{"formula": "CdHg3I3Br5", "sg": "Pmm2", "case": "neutral Hg interstitial, 24-atom cell", "xc": "DFT (LDA)", "calculated maximum bandgap in the neighbourhood of the Fermi energy [eV]": 1.039, "calculated gap between the highest occupied and lowest unoccupied levels [eV]": 1.039}
{"formula": "ordered TaAs0.5P0.5", "sg": "Pc, No. 7", "xc": "r²SCAN+rVV10", "remark": "doubtful: it includes the strain energy of another functional's geometry", "ΔH_mix relative to TaAs (I41md) and TaP (I41md) [meV/atom]": 19.41}
{"formula": "ordered Mg0.25Zn0.75O", "sg": "I-42m, No. 121", "case": "neutral missing oxygen atom, +2.4% biaxial (001) strain, 32-atom supercell, elemental reference states", "xc": "DFT (LDA)", "remark": "doubtful: it includes the strain energy of another functional's geometry", "formation energy [eV]": 5.4}
{"formula": "MgZnSn2O6", "sg": "R3, No. 146", "case": "aluminum-for-tin substitution (site 2 of 2), 1/8 substitution", "xc": "DFT-PBEsol", "net μ_spin per cell [μ_B]": 1, "largest atomic spin magnetic moment [μ_B]": 0.157}